{"compound": "Y2Ni2Ga3", "space_group": "C2/m", "method": "rVV10", "remark": "doubtful: it includes the strain energy of another functional's geometry", "E_f [eV per atom]": -0.56}
{"compound": "cadmium orthosilicate (Cd2SiO4)", "space_group": "Pbam", "method": "PBEsol", "E_f [eV per atom]": -1.76}
{"compound": "La2CoCuGe2", "space_group": "P-6m2", "method": "r2SCAN", "E_f [eV per atom]": -0.61}
{"compound": "AgHgInTe3", "space_group": "Cm", "system": "Cm atomic arrangement with 57% mixed pairs", "method": "r2SCAN", "E_f [eV per atom]": -0.29}
{"compound": "MgVF6", "space_group": "Cm", "method": "r2SCAN", "E_f [eV per atom]": -3.33}
{"compound": "Ta3Nb4Co6", "space_group": "R-3m", "method": "OFR2", "remark": "doubtful: it includes the strain energy of another functional's geometry", "E_f [eV per atom]": -0.23}
{"compound": "TaNbS5", "space_group": "P4/nmm", "method": "PBEsol", "E_f [eV per atom]": -0.59}
{"compound": "Cd5ZnS2Te4", "space_group": "P3m1", "method": "LDA", "remark": "doubtful: it includes the strain energy of another functional's geometry", "E_f [eV per atom]": -0.44}